SevenNet-0 (machine-learned potential) run on TiAl7 (Fm-3m), neutral O interstitial, 32-atom cell, Al-rich finished: formation energy = -3.46 eV
r2SCAN+D3(BJ) run on SrLa2ZrO6 (R3), neutral strontium antisite on the lanthanum site (SrLa) (site 1 of 2), 70-atom host supercell, chemical potentials taken from the elemental phases (remark: doubtful: it includes the strain energy of another functional's geometry) finished: formation energy = 4.04 eV
AM05 run on Sr4Zn2Sb3P (Cm) (remark: doubtful: it includes the strain energy of another functional's geometry) finished: formation energy = -0.87 eV/atom
HSE06+D3(BJ) run on BSF (Amm2), neutral lithium in an interstitial position (Li_{i}), 24-atom simulation cell finished: theoretical widest gap near the Fermi level = 3.070 eV, theoretical gap between filled and empty levels = 0.000 eV